Computed values

Crystal, Space group, Functional, Result
At1 Eu1 Ni1 O6, P312, r2SCAN+U shifted to the HSE06 gap, refractive index in the long-wavelength limit 2.34; ε∞ 5.47; refractive index at a wavelength of 589 nm 3.81; double refraction at long wavelengths 0.213; birefringence (λ = 589 nm) 1.274; photon energy at which the direct absorption coefficient reaches 1 μm⁻¹ 2.06 eV
Am3 Na1 O14 Sb2 Ti2, C2/m, r²SCAN, NN Ti–O separation 1.95 Å; NN Sb–O separation 1.97 Å; NN Am–O separation 2.22 Å; NN Na–O separation 2.28 Å